Computed values

MgZn4S5 (I-4) by PBEsol → elastic Debye temperature 348.1 K
Y6As2PSb3 (#12) by PBEsol → elastic Debye temperature 312.7 K
Mg2Pt4Y3Ca (#5) by PBEsol → elastic Debye temperature 241.4 K
Cd5S3Te2 (#119) by rev-vdW-DF2 → elastic Debye temperature 175.5 K
CuAu2SbSe4 (#121) by PBEsol → elastic Debye temperature 145.4 K
CaAuAs (P-6m2) by HSE06 → elastic Debye temperature 221.4 K
CdCaF4 (#141) by WC → elastic Debye temperature 367.7 K
MgB2GeO6 (#148) by r2SCAN → elastic Debye temperature 831.3 K